* ordered Ga₀.₅Al₀.₅N (No. 26): PBE0@PBE computed band gap 5.00 eV
* ThB12 (Fm-3m): r²SCAN+SOC computed band gap 0.00 eV